{"compound": "reaction Ir(MeCp)(chd)* + O* → Ir(chd)* + cyclo[C(CH3)(O)CHCHCHCH]* on Ir(111) precovered with 5.0 O per nm²", "system": "1.61 nm² cell, chd: 1,3-cyclohexadiene", "method": "r2SCAN+rVV10//rev-vdW-DF2", "remark": "the same calculation in rev-vdW-DF2 missed its lab check on clean surfaces' barriers; the path may rise further; only an estimate, as no saddle converged", "activation barrier from the separately adsorbed reactants [eV]": 2.18}
{"compound": "the reaction Rh(EtCp)(chd)* + H* → Rh(chd)* + EtCpH* on Rh(111) precovered with 10.2 H per nm²", "system": "1.57 nm² cell, EtCpH: 1-ethylcyclopentadiene, chd: 1,3-cyclohexadiene", "method": "optB88-vdW//rev-vdW-DF2", "remark": "the same calculation in rev-vdW-DF2 missed its lab check on clean surfaces' barriers; the path may rise further; only an estimate, as no saddle converged", "activation barrier from the separately adsorbed reactants [eV]": 0.99}
{"compound": "ALD surface step MoI4* + Si* → MoI3* + SiI* on Mo(110) with 10.7 nm⁻² of preadsorbed Si", "system": "supercell area of 1.12 nm²", "method": "RPBE//rev-vdW-DF2", "remark": "an adsorbed state may be short-lived; a lower path, on which other bonds change too, may exist", "activation barrier from the separately adsorbed reactants [eV]": 0.64}
{"compound": "the reaction MoO2Cl2* + H* → MoO2Cl* + HCl* on Si-terminated tetragonal MoSi2(112) precovered with 7.3 H per nm²", "system": "1.24 nm² cell", "method": "optB88-vdW//rev-vdW-DF2", "remark": "the same calculation in rev-vdW-DF2 missed its lab check on clean surfaces' barriers; the surface itself rearranges; the layer rearranges into a higher form than its reference, and a lower one may exist; an adsorbed state may be short-lived; it may split as it lands; the barrier may be far too high, as the path may not begin at the reactant's lowest pose", "activation barrier from the separately adsorbed reactants [eV]": 2.88}
{"compound": "the reaction Ru(PhEt)(chd)* + O* → Ru(PhEt)* + cyclo[CH(O)CH2CH2CHCHCH]* on Ru(10-15)", "system": "PhEt: ethylbenzene, chd: 1,3-cyclohexadiene", "method": "r2SCAN+rVV10//rev-vdW-DF2", "remark": "the same calculation in rev-vdW-DF2 missed its lab check; a bond is so stretched that an adsorbate may be little more than its pieces; an adsorbate's ring lies on the surface, and has nearly left its metal; the saddle is only one stage's, and another may be higher; the barrier may be too low, as DFT didn't follow the whole path; the barrier may be far too high, as the path may not begin at the reactant's lowest pose; the path may not begin at the reactant's pose; DFT didn't follow the whole path; the saddle is mainly another motion than the bond's breaking", "activation barrier from the separately adsorbed reactants [eV]": 2.95}
{"compound": "reaction ZrCp2Cl2* + AlH3* → ZrCp2Cl* + AlH3Cl* on Al-terminated D023-ZrAl3(110)", "method": "rev-vdW-DF2", "remark": "this method missed its lab check", "activation barrier from the separately adsorbed reactants [eV]": 0.56}